DFT results

1. WGeSn (100) surface (space group C2/m, No. 12), 4.3 Å thick layer: DFT (PBEsol) surface energy 1.32 J/m2
2. MnO (manganese oxide) (space group R-3m, No. 166), F substitutional on O, substituted fraction x = 1/14: DFT (r2SCAN) substitution energy 1.38 eV
3. tetradymite-type Bi2Se2Te, two-dimensional (2D) nanosheet, number of layers: 2: PBE+D3(BJ) electron affinity 4.77 eV
4. trigonal LiNbO3: CHGNet 0.3.0 (machine-learned potential) elastic constant C44 43.03 GPa, Poisson's ratio (Hill average) 0.297, longitudinal speed of sound in a polycrystal 5.833 km/s, transverse speed of sound in a polycrystal 3.131 km/s, elastic Debye temperature 465.8 K; vs lab value: C44 60 GPa (single crystal), Poisson's ratio 0.25, longitudinal speed of sound 6.57 km/s (acoustic velocity for backward Brillouin scattering), transverse speed of sound 3.777 km/s (trigonal, single crystal, 293 K, Hill average of single-crystal constants, adiabatic, resonance), Debye temperature 503 K (diffraction, niobium-rich crystal, X-ray Debye-Waller factor)